r2SCAN gives substitutional Mg on the Ag site (MgAg) (site 4 of 6) in AuAg3In2 [P3m1, trigonal] (site fraction 1/24) a lattice constant a of 3.053 Å, a length of lattice vector c of 29.36 Å, a doped-site bond distance d_avg, averaged over the 12 nearest neighbours of 3.024 Å and a relative variation of the volume per atom of 0.218 %.
r2SCAN predicts that the (0 1 0) face of ScCuSnSe2Te [Cmcm, orthorhombic] (t_film = 13.4 Å) has a γ_surf of 0.15 J/m^2.
r2SCAN predicts that a neutral vacancy on the Na sublattice (VNa) in Na2GeO3 [Cm, monoclinic] (supercell size: 36 atoms) has a maximum spin magnetic moment on a single atom of 0.231 Bohr magnetons.
HSE06 predicts that the (001) surface of Au2Ag8In [C2/m] (12.5 Å film) has an E_vac − EF of 4.11 eV.